Computed values

Q: What does DFT-r2SCAN give for a two-dimensional (2D) nanosheet of Pt₂VS₄Te₂ (C2/m) (1 layer thick) (remark: doubtful: the cells may differ in a second way, such as a distortion that only some of them made, so their differences needn't come from the stated change)?
A: The work function φ is 5.41 eV.

Q: What does HSEsol give for the (100) surface of ScGeTe (P4/nmm) (17.2 Å thick film)?
A: The work function φ is 4.65 eV.

Task: estimate the DFT-PBEsol result for the (100) surface of CoGe (Pnma) (13.4 Å film).
Answer: work function φ 4.77 eV

Task: estimate the HSEsol result for a (10-10) film of Sr2CaAg6 (about 7 Å thick ({11-20} on the underlying hexagonal axes), with Cu for the outermost Ag) (remark: doubtful: the k-mesh, or the interpolation on it, may be too coarse).
Answer: work function φ 3.15 eV